DFT results

Crystal  Space group  Functional  Shear modulus [GPa]  Young's modulus [GPa]
LiMg₄Zn₂AlTe₈  I-4m2, tetragonal  r²SCAN  15  40
Lu₃ZrC₃  I4₁32, cubic  r²SCAN  89  211
MgIr₈Ga₇  Pm-3m, cubic  r²SCAN  97  257
Ta3WCo12  Im-3m  r²SCAN  109  287
Fe3O2(BO3)  P2/m  r²SCAN+U  62  167
SiO(SO₄)  C2/c, monoclinic  r²SCAN  79  198
KY₂SbTe₂  P-3m1, trigonal  r²SCAN+rVV10  26  63
MnGa₁₅As₁₅Te  R3m, rhombohedral  r²SCAN  43  106